P63mc MgTe(10-10) on P-3m1 MgBr2(0001) by r²SCAN+rVV10 with HSE06 band edges → hole barrier from the film into the substrate 1.78 eV, electron barrier from the substrate into the film -0.57 eV
Al$_{3}$Sc(111) in contact with anatase-structured TiO$_{2}$(001) by r²SCAN+rVV10 (remark: this method failed its lab check) → W$_{sep}$ 1.59 J/m², adhesion work (no more than twice the surface energy of the metal) 1.59 J/m², θ$_{c}$ 87 deg
tetragonal MoSi$_{2}$(001)/cubic GeTe(100) stack by r²SCAN+rVV10 (remark: this method failed a lab check: work of separation) → W$_{sep}$ 1.41 J/m²
Si(100)–ZrSi$_{2}$ interface, with Be segregation by DFT-r2SCAN → interfacial energy 1.03 J/m²
crystalline Ru3Mo on amorphous Al2O3 with 2 O/nm² between them by DFT-r2SCAN (remark: a learned potential made the glass; this method failed its lab check) → effective gate work function φ$_{m}$,eff 4.690 eV
a-Y$_{0.8}$Zr$_{0.2}$O$_{1.6}$ on top of Si by DFT-r2SCAN (remark: a learned potential made the glass; this method failed its lab check) → density ρ of the insulating film 5.006 g cm⁻³, optical dielectric constant of the insulator 3.880
Ga$_{2}$AsSb(001)–ScGa interface by DFT-r2SCAN → interfacial energy 0.41 J/m²
GaS/Sb$_{2}$Te$_{3}$ heterobilayer by r²SCAN+rVV10 with HSE06 band edges → electron barrier from the bottom layer into the top layer 0.960 eV
Mg(0001) in contact with 4H-structured SiC(10$\bar{1}$0) by r²SCAN+rVV10 → metal–substrate distance 1.49 Å
a-Al$_{0.7}$Pr$_{0.3}$O$_{1.5}$ on top of 4H-SiC by r²SCAN with hybrid band edges (remark: a learned potential made the glass; 4f levels left out) → hole injection barrier 2.341 eV
a-Tb$_{0.8}$Sr$_{0.2}$O$_{1.4}$ on top of 4H-SiC by r²SCAN with hybrid band edges (remark: a learned potential made the glass; this method failed a lab check: barrier for electrons; 4f levels left out) → electron injection barrier -0.188 eV
half-Heusler LiAlGe(110)/ferroelectric orthorhombic HfO$_{2}$(110) stack by r²SCAN+rVV10 → W$_{sep}$ 1.39 J/m², d$_{min}$ (film–substrate) 1.79 Å, dipole-induced potential shift at the interface 1.10 eV
crystalline Cu3Ta on amorphous HfO2 with 4.5 O/nm² between them by r²SCAN with HSE06 band edges (remark: a learned potential made the glass; doubtful) → p-type Schottky barrier 3.698 eV
tetragonal TiGa$_{3}$(112)/SiC(110) [F$\bar{4}$3m] stack by r²SCAN+rVV10 → d$_{min}$ (film–substrate) 2.07 Å, dipole-induced potential shift at the interface -0.99 eV
Al0.0625Ga0.9375As0.0625Sb0.9375/InP0.6875Sb0.3125 on GaSb(001) by HSE06+SOC → hole barrier from the first layer into the second layer 0.386 eV, calculated band gap of the first layer 0.563 eV
cubic TiN(100) contact to loellingite FeAs$_{2}$(101) by r²SCAN+rVV10 with HSE06 band edges (remark: this method failed a lab check: a barrier's change between two metals on one substrate) → n-type Schottky barrier 0.47 eV, p-type Schottky barrier 0.85 eV
amorphous Al0.7Hf0.3O1.2N0.3 on monolayer MoS2 by dielectric-dependent PBE0 (remark: a learned potential made the glass; this method failed its lab check) → calculated band gap of the dielectric 5.365 eV
iron substituting for gallium at the Au(001)/β-Ga$_{2}$O$_{3}$(100) interface, 0.94×10¹⁴/cm² by DFT-r2SCAN (remark: an idealized interface; this method failed its lab check on Si and Ge) → segregation energy relative to bulk β-Ga$_{2}$O$_{3}$ -0.27 eV, ΔΦ$_{Bn}$ (doped − undoped) 0.18 eV
Si(111)–PtSi interface, with Se segregation by DFT-r2SCAN → interfacial energy 0.77 J/m²
P63/mmc ZrNi3(10-10) on I-42d MgSiAs2(110) by r²SCAN+rVV10 (remark: this method failed a lab check: work of separation) → W$_{sep}$ 2.74 J/m²
P63/mmc WB2(0001) on C2/c CaGa4O7(20-1) by r²SCAN+rVV10 with HSE06 band edges (remark: this method failed a lab check: a barrier's change between two metals on one substrate) → n-type Schottky barrier 0.84 eV, p-type Schottky barrier 3.64 eV
single-layer α-In$_{2}$Se$_{3}$ (tetrahedral In down) supported on TiSe$_{2}$ by r²SCAN+rVV10 → work of separation without relaxation 0.234 J/m², interlayer spacing at the contact 3.408 Å, work function Φ of the contact 5.528 eV, change in vacuum level upon adsorption of the 2D material 1.082 eV
Cu(111) in contact with SrMoO$_{4}$(001) by r²SCAN+rVV10 with HSE06 band edges → n-type Schottky barrier 0.89 eV
cubic LaS(100)/c-BN(100) stack by r²SCAN+rVV10 → d$_{min}$ (film–substrate) 2.29 Å, dipole-induced potential shift at the interface -4.77 eV
cubic GaAs(110)/cubic AlP(110) heterojunction by r²SCAN+rVV10 with dielectric-dependent hybrid r²SCAN band edges (remark: this method missed its lab check) → electron barrier from the substrate into the film 0.02 eV
WSSe/TeO$_{2}$ heterobilayer by r²SCAN+rVV10 with HSE06 band edges (remark: this method failed a lab check: barrier for holes) → hole barrier from the bottom layer into the top layer -1.412 eV
amorphous-SiO$_{2}$/mostly crystalline HfO$_{2}$ interface with an oxide layer of Ho at a dose of 3.6×10¹⁴ cations per cm² by DFT-r2SCAN (remark: a learned potential made the glass; this method failed its lab check) → threshold voltage shift ΔV$_{th}$ -0.063 V, additional thickness 1.286 Å, formation energy E$_{f}$ per cation (crystalline oxide reference) -0.138 eV
cubic C(100)/rhombohedral CaPdF$_{6}$(10$\bar{1}$1) stack by r²SCAN+rVV10 → W$_{sep}$ 1.67 J/m², d$_{min}$ (film–substrate) 1.35 Å, dipole-induced potential shift at the interface -0.83 eV
cubic CdF$_{2}$(110)/rhombohedral ZnSnF$_{6}$(01$\bar{1}$2) stack by r²SCAN+rVV10 → W$_{sep}$ 0.30 J/m², d$_{min}$ (film–substrate) 2.30 Å, dipole-induced potential shift at the interface 0.46 eV
a-Al$_{0.6}$Ta$_{0.4}$O$_{1.9}$ on top of 4H-SiC by dielectric-dependent PBE0 (remark: a learned potential made the glass) → calculated band gap of the dielectric 6.488 eV
PbTiO$_{3}$–K$_{0.5}$Ag$_{0.5}$Ta$_{0.5}$Nb$_{0.5}$O$_{3}$ heterointerface, coherently strained to (001)-oriented SrTiO$_{3}$ by a dielectric-dependent hybrid+SOC → hole barrier from the first layer into the second layer 0.719 eV, calculated band gap of the first layer 2.410 eV, calculated band gap of the second layer 2.999 eV
rhombohedral Ga$_{2}$O$_{3}$(0001)/fcc Ag(111) stack by r²SCAN+rVV10 (remark: this method missed its lab check) → out-of-plane static dielectric constant of the film 17.8